DFT results

formula  symmetry  system  theory  result
AlCu2InS4(1 0 0) slab  #121  10.8 Å thin film  r²SCAN  electron affinity 4.07 eV
GaLaPd2(10-10) slab  #194  11.4 Å thin film  r²SCAN+SOC  work function 3.33 eV
Ge3C2  Imm2  (110) surface, 11.4 Å film  r²SCAN  ionization energy 4.77 eV
Au3In4La  #123  substitutional Pd on the Au site (Pd_Au) (5-fold site), site fraction 1/12  HSE06  substitution energy -0.42 eV